First-principles data

crystal; space group; theory; result
intermetallic Sc2Ni3Zn4; Fmmm; r2SCAN; "reflectivity for light of wavelength 450 nm 55 %; reflectivity for light of wavelength 550 nm 63 %; reflectivity for light of wavelength 633 nm 67 %; reflectivity for light of wavelength 650 nm 68 %"
Sc6Se5Te; C2/m; r2SCAN; "wavelength of the dip in reflectivity 470 nm; R_min at the reflectivity dip 8 %"